DFT results

r2SCAN meta-GGA gives SrCl2 (strontium chloride) (Pnnm, No. 58) a lowest Γ-point phonon frequency excluding acoustic modes (imaginary reported as negative) of 45.46 cm^-1.
PET-OMAD-S (machine-learned potential) gives Ga3V3N8 (P-6, No. 174) (+2% biaxial strain in the (0001) plane) a strain energy of 8.008 meV atom⁻¹ and a mean in-plane stress σ∥ (positive = tensile) of 5.081 GPa.
SevenNet-l3i5 (machine-learned potential) gives ordered Al1.5In0.5O3 (R3, No. 146) a V/N of 9.7 Å³ per atom.
optB88-vdW predicts that MoReS2Se2 (Cm, No. 8) (+3% biaxial strain in the (100) plane, other dimensions held) has a theoretical Eg of 0.00 eV.
DFT (PBE) predicts that BiGa2N3 (Cm) has a hole effective mass mh* harmonically averaged over directions of 1.336 m_0.
r2SCAN meta-GGA predicts that double perovskite Cs2AgInF6 (-1.5% uniaxial strain along [001]) has a mass density of 5.409 g/cc, a nearest-neighbor distance averaged over all atoms of 2.338 angstrom, a minimum distance from Ag to its nearest neighbors of 2.375 angstrom, a longest Ag bond length in the first coordination shell of 2.461 angstrom and a mean ε_trans of 0.550 %.
r2SCAN meta-GGA predicts that Ba3HfSn2O9 (P4/mmm, No. 123) has a theoretical Eg of 2.19 eV.
DFT (PBEsol) gives Cs2RuCl6 (cesium hexachlororuthenate(IV)) (Fm-3m, No. 225) a net magnetic moment μ of 0.22 Bohr magnetons per atom.
SevenNet-0 (machine-learned potential) predicts that MgCd3S2Se2 (Amm2, No. 38) (+2.4% biaxial strain in the (010) plane) has a V/N of 27.9 Å³ per atom.
DFT (PBEsol) gives CoZnO2 (P3m1, No. 156) (P3m1 order with 33% unlike pairs) a ΔEf of -0.99 eV atom⁻¹.
MACE-MPA-0+D3(BJ) (machine-learned potential) predicts that Ga2AlSb3 (P3m1) has a ΔEf of -0.10 eV atom⁻¹.
DFT (PBE) gives Cs3KAg2As2 (Pm) an electron effective mass of 0.28 m_0.
DFT (PBEsol) gives Zr2TiTaSi8 (P2, No. 3) a unit-cell edge length a of 4.881 angstrom, a unit-cell edge length b of 8.729 angstrom, a c of 4.883 angstrom, a mass density of 5.820 g/cc, a nearest-neighbor distance averaged over all atoms of 2.564 angstrom and a β angle of the conventional unit cell of 119.3 deg.
Experimentally, unstrained CdS (P63mc) has a band gap of 2.41 eV. DFT (PBEsol) gives greenockite (cadmium sulphide) (-2.4% uniaxial strain along [11-20], other dimensions held) a theoretical Eg of 1.07 eV.
revPBE gives ordered Mg0.5Zn0.5O (P3m1, No. 156) a lowest Γ-point phonon frequency excluding acoustic modes (imaginary reported as negative) of 127.0 cm^-1.
DFT (PBEsol) predicts that Cs4Au6S5 (P31m, No. 157) has a ΔEf of -0.64 eV atom⁻¹.
revPBE+U predicts that PbCdSTe (R3m, No. 160) has an electron effective mass of 0.19 m_0.
DFT-LDA predicts that NiCuIn3 (P3m1) (-1% uniaxial strain along [1-100]) has a density of states N(E) averaged over approximately EF ± 0.2 eV of 0.235 states/eV per atom.
HSEsol predicts that PbMgSSe (P4/mmm, No. 123) (remark: doubtful: the gap is so narrow that the bands may be crossed or inverted) has a theoretical Eg^dir of 0.587 eV.
DFT (PBE) predicts that TiTaO4 (I-4m2, No. 119) (+2% uniaxial strain along [100]) has a V/N of 12.7 Å³ per atom.
DFT-LDA gives ZrMoN2 (R-3m) (+1.5% uniaxial strain along [1-100]) a density of states N(E) averaged over approximately EF ± 0.2 eV of 0.565 states/eV per atom and a mean magnitude of the group velocity on the Fermi surface of 4.491 10⁵ m/s.
DFT (PBEsol) gives ordered Sn0.5Si0.5O2 (P2, No. 3) a minimum distance from Si to its nearest neighbors of 1.627 angstrom and a longest Si bond length in the first coordination shell of 1.653 angstrom.
r²SCAN+rVV10 predicts that PbSi3C3Sn (P3m1) (+0.8% biaxial strain in the (0001) plane) (remark: doubtful: the k-mesh, or the interpolation on it, may be too coarse) has a density of states N(E) averaged over approximately EF ± 0.2 eV of 0.186 states/eV per atom.
DFT (PBEsol) predicts that LaScBr4Cl2 (Pm, No. 6) (-1.5% uniaxial strain along [001]) has a V/N of 28.8 Å³ per atom.
revTPSS gives NiAuSi4 (P4/mmm, No. 123) (at 6 GPa) (remark: doubtful) a density of states N(E) averaged over approximately EF ± 0.2 eV of 0.365 states/eV per atom.
DFT (PBEsol) gives CaMgTe2Se8 (I-4, No. 82) (at 8 GPa) a V/N of 22.8 Å³ per atom.
Experimentally, HfO2 (phase not stated) has a band gap of 5.5 eV (approximate). GW (G₀W₀@PBE) predicts that rutile hafnia has a theoretical Eg of 5.52 eV.
WC predicts that NbAlMo (P3m1, No. 156) has a density of states N(E) averaged over approximately EF ± 0.2 eV of 0.547 states/eV per atom and a mean magnitude of the group velocity on the Fermi surface of 4.089 10⁵ m/s.
DFT (PBEsol) predicts that Pd7Se2 (P21/c, No. 14) (-1.2% biaxial strain in the (010) plane) has a longest Se bond length in the first coordination shell of 2.785 angstrom and an out-of-plane strain normal to (010) of 1.652 %.
optB88-vdW gives a 2D form of ordered WSe1.5S0.5 (remark: doubtful) an IP of 5.17 eV.
PBE+D3(BJ) predicts that WMoSe3Te (P3m1, No. 156) has a unit-cell edge length a of 3.334 angstrom, a c of 12.98 angstrom, a mass density of 8.567 g/cc and a nearest-neighbor distance averaged over all atoms of 2.567 angstrom.
DFT (PBE) gives Sr2ZrRuO6 (C2/m, No. 12) (+2% uniaxial strain along [100]) a V/N of 13.4 Å³ per atom.